DFT results

an O vacancy with 2 N in place of 2 O beside it near the interface of amorphous HfO2 on amorphous In2O3 (0.6 Å into the amorphous In2O3 from interface 1) was studied in HSE06 (remark: one site in one model; one charge is only metastable; the glass itself may hold the carrier; this method missed its lab check), where its -1/-2 trap level above the valence band edge of amorphous In2O3 equals 2.77 eV.